Crystal  Space group  Functional  Total magnetic moment per atom [μ_B/atom]
Br6 Rb2 Th1  P21/c, monoclinic  r²SCAN+rVV10  0.0
Cs1 N4 Nb3 O2  Immm, orthorhombic  r²SCAN+rVV10  0.0
Fe2 Na8 O7  R-3, rhombohedral  DFT (r2SCAN)  0.0
Ag1 O3 P1  I-4m2, tetragonal  DFT-PBE  0.0